Computed values

| formula | space group | method | calculated minimum direct band gap [eV] |
|---|---|---|---|
| NbVO5 | P4/n | r²SCAN+U | 2.33 |
| K₂LiO₄V | Cmc2₁ | HSE | 5.62 |